Calculated properties

isolated slab with 12 metal-atom layers built from bulk ferroelectric Pca21 Hf₀.₅Zr₀.₅O₂ in the (100) orientation, P ∥ c, alternating Hf/Zr planes, unpassivated by r2SCAN+rVV10 (remark: not checked against measurements) → mean Bader charge of the cations in cation layer 1 from the face the polarization points toward 2.59 e, mean Bader charge of the cations in cation layer 2 from the face the polarization points toward 2.66 e, mean Bader charge of the cations in cation layer 3 from the face the polarization points toward 2.67 e, mean Bader charge of the cations in cation layer 4 from the face the polarization points toward 2.67 e, mean Bader charge of the cations in cation layer 5 from the face the polarization points toward 2.67 e, mean Bader charge of the cations in cation layer 6 from the face the polarization points toward 2.67 e
freestanding (100)-oriented monoclinic ZrO₂ (P21/c) thin film with a thickness of 6 cation layers, HF coverage of 2 per 28 Å² on each side by r2SCAN+rVV10 (remark: not checked against measurements) → cation Bader charge averaged over cation layer 1 on both sides (layer 1 = outermost) 2.72 e, cation Bader charge averaged over cation layer 2 on both sides (layer 1 = outermost) 2.68 e, cation Bader charge averaged over cation layer 3 on both sides (layer 1 = outermost) 2.67 e
substrate-free HfO₂ film 8 cation layers thick, cut parallel to the (100) plane of the tetragonal P42/nmc crystal, indices for (a, b, c) = (3.6, 3.6, 5.2) Å, 1 HF(ads) per 37 Å² on each side by r2SCAN+rVV10 (remark: not checked against measurements; it may have no barrier to the lower form; only metastable) → cation Bader charge averaged over cation layer 1 on both sides (layer 1 = outermost) 2.64 e, cation Bader charge averaged over cation layer 2 on both sides (layer 1 = outermost) 2.67 e, cation Bader charge averaged over cation layer 3 on both sides (layer 1 = outermost) 2.67 e, cation Bader charge averaged over cation layer 4 on both sides (layer 1 = outermost) 2.67 e